{"formula": "Ge2 Pt7 Zn1(0 0 1) surface", "sg": "I4/mmm", "xc": "the study of adsorption in BEEF-vdW (on RPBE's structures)", "σ_BEEF-vdW(ΔE_ads(H)) [eV]": 0.12, "BEEF-vdW ensemble spread in ΔE_ads(OOH) [eV]": 0.24, "BEEF-vdW ensemble spread of the difference between the H* and OOH* binding energies [eV]": 0.25}
{"formula": "Ir1 Mg1 Y1", "sg": "Pnma", "xc": "r2SCAN", "density ρ [g/cm³]": 8.28, "energy relative to competing phases [meV atom⁻¹]": -43, "cohesive energy (E_coh) [eV/atom]": 5.03, "Fermi-level density of states [per eV per atom]": 0.41}